Relaxed structures from a DFT study of interstitial H near the interface of SiO2 on the polar faces of Al0.25Ga0.75N

They can include metastable forms and reference structures, such as a clean host or a free molecule. Learned potentials proposed many of the starting structures, and made any amorphous part.

A periodic cell (Al40Ga118H13N150O146Si66, charge -1), relaxed in HSE06:
533
Lattice="11.0371 11.4701 0 -11.9201 11.4701 0 0.8757 -0.6175 24.9292" pbc="T T T"
N -2.978 7.179 0.488
N -9.171 8.837 0.459
N 2.311 8.805 0.482
N -3.436 18.655 0.495
N -6.848 11.06 0.603
N -2.077 4.151 0.688
N 3.306 5.707 0.737
N 0.168 6.433 0.723
N -6.048 7.927 0.7
N -2.514 15.633 0.694
N 2.857 17.185 0.731
N -0.275 17.916 0.72
N 5.415 7.906 0.753
N 7.738 10.356 0.812
N 5.797 16.342 0.75
N -5.676 16.355 0.761
N -1.105 1.148 0.948
N 1.04 3.388 0.865
N -0.713 9.557 0.857
N -3.682 10.325 0.853
N -10.036 11.881 0.88
N 1.45 11.874 0.885
N -1.532 12.606 0.935
N -4.687 13.371 0.88
N 6.77 13.353 0.855
N 0.594 14.861 0.864
N -1.164 21.026 0.858
N 4.56 11.055 1.012
N 3.669 14.145 0.957
N -7.781 14.157 0.969
Ga -3.455 5.399 1.242
Ga -1.175 7.707 1.238
Ga -7.377 9.294 1.224
Ga -1.634 19.18 1.237
Ga -0.327 4.689 1.347
Ga 1.93 7.027 1.288
Ga -4.249 8.512 1.308
Ga 7.195 8.54 1.309
Ga 4.095 9.301 1.264
Al -10.429 10.061 1.291
Al 1.076 10.051 1.284
Ga -8.172 12.312 1.326
Ga -0.76 16.167 1.349
Ga -3.891 16.886 1.259
Ga 1.486 18.499 1.276
Ga 2.792 3.97 1.436
Al 5.025 6.165 1.404
Al -1.975 10.855 1.439
Al 9.463 10.858 1.396
Ga 6.291 11.545 1.37
Ga -5.117 11.552 1.36
Ga 3.286 12.309 1.422
Ga -2.895 13.862 1.405
Ga 8.547 13.855 1.402
Ga 2.353 15.437 1.433
Al 4.586 17.63 1.378
Al 0.592 1.653 1.471
Al 0.17 13.112 1.463
Ga -6.005 14.635 1.512
Ga 5.45 14.612 1.498
N -3.444 5.451 3.239
N -1.204 7.717 3.219
N -7.369 9.226 3.226
N 1.105 9.978 3.218
N -3.884 16.92 3.249
N -1.646 19.188 3.218
N 0.664 21.452 3.207
N 0.628 1.641 3.333
N -0.311 4.686 3.293
N 5.01 6.2 3.304
N 1.966 6.999 3.277
N -4.316 8.485 3.258
N 7.162 8.49 3.265
N 4.096 9.178 3.309
N -2.03 10.795 3.313
N 9.442 10.791 3.288
N -5.142 11.556 3.309
N -8.191 12.321 3.297
N 0.181 13.115 3.331
N 8.527 13.881 3.35
N -0.749 16.162 3.294
N 4.567 17.69 3.281
N 1.532 18.487 3.263
N 2.809 3.993 3.372
N 6.365 11.572 3.355
N 3.246 12.363 3.394
N -2.945 13.877 3.352
N -6.007 14.67 3.424
N 5.461 14.674 3.416
N 2.365 15.479 3.37
Ga -1.145 20.975 3.849
Ga 1.029 3.435 3.948
Ga -2.09 4.208 3.921
Al 3.263 5.746 3.921
Ga 0.164 6.476 3.878
Ga -2.964 7.219 3.89
Al -6.051 7.987 3.863
Al 5.424 7.979 3.887
Al 2.382 8.746 3.91
Ga -0.69 9.499 3.86
Ga -3.812 10.272 3.914
Ga 7.663 10.28 3.924
Ga -6.901 11.018 3.92
Ga 4.572 11.015 3.861
Ga -9.97 11.796 3.878
Ga 1.494 11.795 3.91
Ga -1.594 12.596 3.927
Ga 9.873 12.588 3.912
Ga 0.592 14.906 3.948
Ga -2.527 15.682 3.925
Al -5.596 16.44 3.93
Al 5.879 16.441 3.914
Al 2.822 17.224 3.911
Ga -0.276 17.954 3.875
Ga -3.411 18.698 3.892
Al 1.944 20.23 3.885
Ga -4.705 13.341 3.97
Ga 6.767 13.344 3.981
Ga -7.797 14.124 3.95
Ga 3.676 14.141 3.981
N 3.233 5.752 5.825
N -2.957 7.246 5.846
N -6.062 8.028 5.777
N 5.427 8.014 5.801
N 2.391 8.732 5.84
N -0.709 9.51 5.813
N -9.981 11.809 5.826
N -5.59 16.437 5.826
N 5.885 16.447 5.815
N 2.792 17.232 5.816
N -3.394 18.714 5.85
N 1.964 20.211 5.814
N -1.145 20.984 5.805
N 0.994 3.443 5.88
N -2.039 4.215 5.872
N 0.183 6.448 5.857
N -3.855 10.308 5.873
N 7.63 10.304 5.888
N -6.879 11.007 5.887
N 4.598 11.008 5.881
N 1.482 11.806 5.854
N -1.603 12.583 5.865
N 9.875 12.581 5.856
N -4.727 13.307 5.906
N 6.75 13.32 5.92
N -7.805 14.117 5.891
N 3.674 14.135 5.919
N 0.554 14.916 5.882
N -2.477 15.684 5.874
N -0.253 17.924 5.853
Al -0.298 4.694 6.45
Al 1.925 6.977 6.428
Al -7.334 9.253 6.446
Al 4.145 9.257 6.433
Ga -2.047 10.781 6.443
Ga 9.431 10.781 6.444
Al -0.736 16.168 6.45
Al 1.487 18.455 6.42
Ga 0.612 21.501 6.447
Ga 0.611 1.621 6.461
Ga 2.78 3.956 6.454
Ga -3.399 5.464 6.511
Ga 5.015 6.244 6.504
Ga -1.178 7.742 6.453
Ga -4.303 8.507 6.49
Ga 7.179 8.506 6.5
Ga 1.049 10.027 6.461
Al -5.152 11.556 6.479
Al 6.317 11.556 6.468
Ga -8.221 12.31 6.475
Ga 3.262 12.305 6.463
Ga 0.171 13.095 6.475
Ga -2.937 13.868 6.453
Ga 8.54 13.867 6.452
Ga -6.022 14.654 6.487
Ga 5.458 14.664 6.495
Ga 2.337 15.436 6.461
Ga -3.838 16.935 6.515
Ga 4.572 17.719 6.495
Ga -1.617 19.216 6.452
N -0.297 4.664 8.335
N 1.929 6.954 8.334
N -0.737 16.139 8.336
N 1.49 18.434 8.327
N 0.647 1.577 8.408
N 2.809 3.915 8.391
N -1.205 7.77 8.402
N -7.299 9.23 8.363
N 4.181 9.229 8.359
N 1.061 10.09 8.426
N -2.041 10.768 8.382
N 9.44 10.768 8.383
N -5.159 11.577 8.376
N 6.32 11.578 8.375
N -8.248 12.353 8.432
N 3.229 12.355 8.432
N 0.204 13.052 8.419
N -2.943 13.856 8.373
N 8.537 13.855 8.374
N -6.054 14.696 8.443
N 2.365 15.396 8.396
N -1.644 19.241 8.402
N 0.624 21.563 8.416
N -3.444 5.444 8.467
N 5.062 6.242 8.501
N -4.346 8.482 8.458
N 7.137 8.48 8.468
N 5.425 14.703 8.45
N -3.884 16.915 8.47
N 4.621 17.718 8.494
Ga 0.113 6.461 8.928
Ga 2.385 8.761 8.899
Al -7.803 14.145 8.934
Al 3.674 14.147 8.929
Ga -0.324 17.934 8.931
Ga 1.942 20.233 8.909
Ga 1.03 3.389 9.028
Ga -2.065 4.165 9.011
Ga 3.279 5.679 9.025
Ga -3.82 10.282 8.993
Ga 7.655 10.284 8.992
Ga -6.915 11.04 9.015
Ga 4.561 11.04 9.008
Al -9.968 11.84 9.031
Al 1.512 11.839 9.032
Ga -1.612 12.572 8.966
Ga 9.867 12.573 8.963
Ga -4.711 13.379 9.015
Ga 6.766 13.378 9.013
Ga 0.59 14.863 9.032
Ga -2.504 15.636 9.011
Ga 2.838 17.156 9.028
Ga -2.966 7.239 9.097
Al -6.054 8.007 9.146
Al 5.423 8.007 9.143
Ga -0.704 9.536 9.068
Al -5.598 16.421 9.133
Al 5.879 16.423 9.134
Ga -3.407 18.711 9.103
Ga -1.146 21.007 9.063
N 2.36 8.686 10.836
N -7.834 14.193 10.773
N 3.642 14.195 10.77
N -2.046 4.106 10.924
N 0.152 6.488 10.851
N -3.785 10.292 10.911
N 7.691 10.293 10.914
N -1.622 12.586 10.87
N 9.855 12.587 10.867
N -2.486 15.575 10.923
N -0.286 17.959 10.856
N 1.917 20.163 10.851
N 0.989 3.308 10.976
N 3.203 5.72 11.01
N -2.946 7.243 11.039
N -6.946 11.022 11.004
N 4.529 11.02 11.007
N -9.934 11.858 10.986
N 1.544 11.854 10.986
N -4.664 13.384 10.964
N 6.812 13.385 10.965
N 0.551 14.78 10.976
N 2.764 17.196 11.013
N -3.386 18.713 11.046
Al 1.875 6.952 11.145
N -6.135 8.079 11.142
N 5.343 8.078 11.139
N -0.654 9.578 11.068
N -5.605 16.4 11.096
N 5.873 16.403 11.097
N -1.098 21.049 11.066
Al 1.435 18.425 11.163
Al 0.542 1.539 11.546
Ga -0.282 4.675 11.511
Ga 1.175 10.044 11.548
Ga -10.312 10.052 11.538
Ga -2.045 10.831 11.527
Ga 9.428 10.834 11.523
Ga -5.125 11.584 11.509
Ga 6.349 11.584 11.512
Ga -8.124 12.463 11.467
Ga 3.35 12.463 11.461
Al 0.107 13.01 11.541
Al -2.897 13.839 11.541
Al 8.578 13.839 11.541
Ga -0.721 16.142 11.511
Ga 2.746 3.89 11.641
Al 3.938 9.331 11.641
Ga -6.098 14.55 11.569
Ga 5.377 14.551 11.57
Ga 2.307 15.361 11.643
Ga -3.317 5.408 11.656
Ga -1.147 7.737 11.726
Ga -4.259 8.543 11.676
Ga 7.216 8.545 11.68
Al -7.534 9.336 11.655
Ga -3.758 16.876 11.657
Ga -1.589 19.207 11.73
Ga 4.972 6.217 11.791
Ga 4.531 17.686 11.799
O -6.828 13.474 13.029
O 4.634 13.487 13.033
O -8.749 9.735 13.113
O 2.673 9.711 13.094
O 0.227 0.937 13.158
H 2.796 3.78 13.165
O -0.09 5.166 13.243
H -0.94 7.854 13.245
O -0.201 12.43 13.161
O -2.603 13.609 13.233
O 8.876 13.609 13.232
H 2.361 15.259 13.168
O -0.535 16.607 13.248
H -1.373 19.322 13.248
O -4.98 11.4 13.278
O 6.494 11.412 13.282
O -2.776 5.263 13.371
O -3.945 8.925 13.443
O 7.515 8.93 13.449
O -3.221 16.721 13.373
O 4.977 6.056 13.62
O 4.534 17.511 13.628
O -2.388 11.048 13.709
O 9.071 11.048 13.741
Si -1.616 12.559 13.937
Si 9.852 12.553 13.943
Si -3.968 10.418 14.023
Si 7.485 10.42 14.04
Si -1.387 5.257 14.178
Si -1.833 16.699 14.18
Si -6.704 13.745 14.638
Si 4.767 13.772 14.638
O 2.826 19.15 14.628
O 3.303 7.716 14.667
Si -8.438 9.265 14.684
Si 3 9.29 14.677
O -5.526 14.877 14.792
O 5.926 14.931 14.758
O -7.042 10.004 14.945
O 4.357 10.11 14.897
Si 4.151 6.364 14.967
Si 3.696 17.819 14.968
O -8.177 14.193 15.135
O -1.29 4.024 15.209
O 3.008 5.235 15.241
O -1.388 6.569 15.165
O 3.296 14.189 15.169
O -1.749 15.466 15.217
O -1.816 18.009 15.166
O 2.562 16.689 15.263
O -0.838 1.474 15.47
O -6.32 12.475 15.546
O -1.285 12.927 15.473
O -4.525 10.5 15.55
O 6.891 10.478 15.558
O 5.205 12.525 15.551
O 1.171 3.238 15.684
O 0.723 14.697 15.695
Si 2.704 3.752 15.815
O -9.546 9.539 15.829
O 1.867 9.549 15.802
Si 2.252 15.213 15.85
O -3.741 5.633 15.874
Si -6.074 10.916 15.859
Si 5.352 10.951 15.851
O -4.154 17.048 15.897
Si -0.397 2.962 15.995
Si -0.843 14.415 16.005
Si 6.674 15.587 16.043
Si -4.785 15.537 16.081
O -6.443 6.586 16.338
O 5.065 6.566 16.33
Si -2.536 6.691 16.276
Si -2.959 18.128 16.282
O -2.837 8.286 16.52
O 8.668 8.259 16.508
O -0.56 9.671 16.65
O -0.943 21.082 16.636
O 7.71 14.535 16.69
O -3.77 14.473 16.751
O 5.492 15.757 17.141
Si 0.967 9.397 17.156
O -5.976 15.734 17.164
Si 0.576 20.836 17.17
Si 9.52 9.382 17.324
O 4.826 10.621 17.331
O 2.998 3.779 17.381
Si -2.003 9.407 17.357
O -6.529 10.582 17.364
O 2.514 15.257 17.423
O -0.855 3.064 17.558
O -2.865 10.753 17.648
O 8.695 10.759 17.559
O -1.286 14.518 17.571
Si 5.599 5.762 17.667
O -2.025 6.19 17.728
Si 5.142 17.245 17.667
O -2.445 17.644 17.738
O 1.068 7.935 17.898
O 0.681 19.382 17.927
Si -2.417 2.994 18.035
Si -2.835 14.435 18.084
O -10.003 10.514 18.238
O 1.443 10.538 18.224
O -4.566 6.294 18.488
O 6.928 6.278 18.489
Si 3.138 4.606 18.738
O 4.39 5.637 18.721
O 3.949 17.102 18.734
O -1.594 8.921 18.849
O 8.378 13.076 18.792
Si 2.705 16.059 18.79
O -2.024 20.392 18.834
O 1.823 5.526 18.94
Si -3.056 5.793 18.913
Si -6.514 11.014 18.92
Si 4.944 11.002 18.904
Si 8.067 11.509 18.872
O -3.018 13.065 18.895
Si -3.481 17.252 18.92
O -2.899 4.18 19.043
Si -3.428 11.517 18.984
O 1.406 16.995 19.049
O 6.512 11.271 19.07
O -7.412 12.354 19.12
O -3.323 15.64 19.066
O -4.998 11.419 19.209
O 4.132 12.381 19.172
Si 1.37 7.048 19.251
Si 0.964 18.529 19.308
O 4.413 9.697 19.732
O 3.408 3.43 19.8
O -6.987 9.718 19.794
Si -10.185 11.089 19.757
Si 1.263 11.098 19.751
O 3.009 14.885 19.843
O 2.123 1.176 19.946
O 2.594 7.78 19.997
O 1.718 12.63 19.964
O 2.185 19.29 20.037
Si -8.316 13.324 20.073
Si 3.201 13.306 20.148
O 0.086 6.861 20.24
Si -1.499 9.849 20.184
Si 9.986 9.856 20.162
O 11.254 10.838 20.189
O -0.278 10.894 20.157
O 8.747 10.873 20.198
O -2.579 6.512 20.271
O -2.798 10.784 20.285
O -3.003 17.976 20.271
O -0.337 18.387 20.286
Si -8.169 9.107 20.731
Si 3.253 9.078 20.692
O 2.124 10.226 20.796
O -9.269 10.286 20.811
Si -1.289 7.123 21.044
H 7.036 9.012 20.96
Si -1.739 18.613 21.06
O -1.392 8.719 21.312
O -1.888 20.211 21.309
O -7.57 13.361 21.499
O 3.885 13.319 21.599
O 5.473 11.278 21.74
Ga 6.624 9.929 22.121
O -6.116 11.227 22.112
O 3.664 8.646 22.201
O -7.812 8.662 22.256
O -1.384 6.464 22.549
Si 4.903 12.496 22.571
Si -6.671 12.638 22.607
O -1.848 17.938 22.556
O 5.384 4.251 23.219
O 1.635 7.274 23.244
O -5.317 8.64 23.189
O 4.938 15.66 23.248
O 0 4.298 23.297
O 7.819 10.816 23.255
O -0.442 15.788 23.294
O 1.142 18.784 23.255
O -1.242 1.921 23.374
O -2.7 4.079 23.389
O 2.786 4.677 23.371
O -4.058 6.276 23.402
O 7.362 6.319 23.415
O -5.494 13.435 23.386
O -1.64 13.404 23.39
O 6.032 13.356 23.363
O -3.132 15.576 23.398
O 2.336 16.175 23.354
O 1.558 0.869 23.516
O 6.031 8.809 23.498
Ga -5.443 10.378 23.545
O 1.207 12.306 23.524
O 4.659 6.653 23.577
Si 2.784 8.338 23.564
O 8.744 8.332 23.565
O -2.712 8.352 23.569
O -1.122 10.375 23.634
O -3.703 10.917 23.591
O 4.256 18.076 23.554
Si 2.281 19.85 23.567
Ga 1.227 5.557 23.699
Si -2.509 6.765 23.678
O 2.044 9.799 23.716
O -9.447 9.863 23.685
O 10.367 10.331 23.739
O 3.835 11.89 23.696
O -7.787 12.131 23.744
Ga 6.584 15.116 23.724
Ga -4.898 15.207 23.743
Ga 0.778 17.046 23.698
Si -2.984 18.223 23.684
Si -1.262 3.461 23.8
Si -1.693 14.946 23.807
Ga -0.187 0.59 23.898
Si 4.226 5.099 23.865
Si -5.313 7.233 23.853
Si 6.125 7.313 23.913
Ga -0.556 12.072 23.885
Si 3.788 16.539 23.859
Si -2.589 9.875 24.014
Si 8.844 9.868 23.975
Si 2.371 11.347 24.05
Si -9.192 11.413 24.052
H 1.946 2.752 24.771
H 0.127 9.038 24.766
H -3.853 12.722 24.786
H 7.564 12.696 24.761
H 1.508 14.217 24.77
H -0.344 20.507 24.769
H 4.63 13.501 24.871
H -6.809 13.575 24.886
